SiCl2SiCl3(a) → SiCl3(a) + SiCl2(a), Ti5Si3(0001), Si/Ti termination by rev-vdW-DF2 (remark: the program warned about an electronic state) -> breaking Si–Si bond length in the transition state 2.65 angstrom, magnitude of the imaginary vibrational wavenumber at the saddle point, slab kept rigid 60 cm-1, transition-state net Bader charge of the adsorbate -1.10 e, ZPE correction to the forward barrier -0.02 eV